[HSE06 on r2SCAN geometries] a-In–Ga–Zn–O with cation ratio In:Ga:Zn = 1:2:1, O atom (bonded to 2 Ga and 1 Zn; 2.72 Å from the defect) at interstitial H (charge +1; as a hydroxyl; nearest metals Zn at 2.4 Å, Ga at 2.4 Å, In at 2.6 Å, In at 2.6 Å and In at 2.7 Å) (remark: such values missed their lab check; a learned potential made the glass): C_Q(¹⁷O) = 4.76 MHz
[HSE06 on r2SCAN geometries] bulk InSb (F-43m) in which 3.12% of the antimony sites are occupied by tellurium (impurity density 4.5×10²⁰ cm⁻³), periodically arranged neutral impurities, cell dimensions from r2SCAN+rVV10 for the undoped crystal, no spin-orbit interaction (remark: this method missed its lab check; the sampled k-points may miss some valleys): ε_F − ε_v = 1.285 eV, blue shift of the absorption edge = 1.035 eV, optical m* for n-type carriers = 0.180 mₑ, Drude plasma frequency = 1.86 eV
[HSE06 on r2SCAN+rVV10 geometries] La on the Hf sublattice at the 180° domain boundary on (010) in polar orthorhombic Hf0.5Zr0.5O2 (Pca2_1, No. 29), in-register polar layers, tetragonal pattern unchanged, c-axis alternating cation layers, biaxial strain -1% normal to the polar axis, defect charge -1, non-polar parent-cell position (0, 0, 0), 1 defect/53 Å² of wall, oxygen not leaving its cation tetrahedron as the wall moves (remark: not checked against measurements): domain-wall propagation barrier in the absence of the defect, at equal wall area = 0.094 eV
[binary-encounter-Bethe (BEB) theory on G0W0 levels//ωB97X-D3(BJ)] gaseous PhCN, name: benzonitrile (remark: this method missed its lab check): maximum total EI cross section = 16.2 Å²
[BEEF-vdW on rev-vdW-DF2 geometries] clean (110) facet of NiAl, ordered monolayer of the alkyne C14H26 (R-C≡CH → RCC* + ½ H2, R = dodecyl), surface density 3.46 molecules per nm², 2 in each cell (remark: this kind of calculation missed its lab check; such changes were mostly too negative): ΔΦ = -1.31 eV
[hybrid DFT (HSE06)] wurtzite BeO (space group P6_3mc, no. 186), gold interstitial (remark: a lower state may be missing; the carriers may be the host's own; a charge may not be stable; this method missed its lab check on levels): ZPL (h⁺ capture at q = 0) = 5.88 eV, relaxation energy E_rel (hole capture, initial charge 0) = 1.35 eV, vertical emission energy for radiative hole capture by the 0 state = 4.53 eV, photoluminescence linewidth at room temperature for recombination of a valence-band hole with the defect in charge state 0 = 0.83 eV
[HISS] tetragonal SrTiO3 (space group I4/mcm), Cd on Ti's site, net spin 1 μB at charge +1 and 0 μB at charge 0, in a metastable form at charge 0 (remark: depends on the cell's size; may include a distortion of the host itself; such values missed their lab check): vertical emission energy for radiative electron capture at charge state +1 = 1.56 eV, vertical photoionization energy for hole emission from charge state +1 = 2.50 eV
[optB88-vdW//rev-vdW-DF2] dissociation of adsorbed Si3H8 into SiH3SiH2SiH2* and H* on Si-terminated Mo3Si(110) bearing 3.7 N(CH3)2 per nm², supercell area of 1.35 nm² (remark: the same calculation in rev-vdW-DF2 missed its lab check on clean surfaces' barriers; the layer rearranges into a higher form than its reference, and a lower one may exist; the search may have missed a lower arrangement of the layer): reverse activation barrier from the separately adsorbed products = 0.50 eV, apparent activation barrier, referenced to the gas-phase reactant = -1.17 eV, coverage-induced shift of the transition-state energy from its clean-surface value, both relative to the gas phase = 0.62 eV